Q: What does r²SCAN give for Rh(Al) in AlGa₃P₄ (space group P4̄3m) (an ordered alloy) (remark: this charge state isn't settled)?
A: The Bader charge on Rh for defect charge state q = -1 is 0.03 e and the Bader charge on Rh for defect charge state q = -2 is -0.10 e.